DFT (LDA) gives a neutral Cl vacancy in a sheet of AlOCl (24-atom cell) (remark: doubtful) an electron affinity (EA) of 4.95 eV.
DFT (LDA) predicts that MoScO<sub>4</sub>F(110) (space group C2/m) (10.5 Å film) has an electron affinity (EA) of 5.26 eV.
HSE12 predicts that a two-dimensional (2D) nanosheet of CdI2-type CoBr<sub>2</sub> (4 layers) has an electron affinity (EA) of 3.50 eV.
DFT-PBEsol predicts that orthorhombic TlO<sub>4</sub>Cl(100) (space group Pnma) (9.3 Å film) has an electron affinity (EA) of 2.47 eV.